compound	symmetry	system	functional	result	expt.
PbMnSe2	I41/amd	on the lattice of CaMnSe2	PBEsol	largest local magnetic moment (spin contribution) 4.275 μ_B	-
CoNaF4	Cmmm	-	PBE	largest local magnetic moment (spin contribution) 3.194 μ_B	-
manganese(II) sulfide (MnS)	R-3m	-0.8% uniaxial strain parallel to [0001]	PBE	largest local magnetic moment (spin contribution) 4.035 μ_B; strain energy Es 0.395 meV per atom; stress along the uniaxial loading direction (positive for tension) -0.726 GPa	unstrained MnS (α, Fm-3m): ordered moment 5 μB (for Mn, 4.2 K)
CrF2	P21/c	-	LDA (VWN)+U	largest local magnetic moment (spin contribution) 3.361 μ_B	ordered moment 4 μB (distorted rutile, for Cr)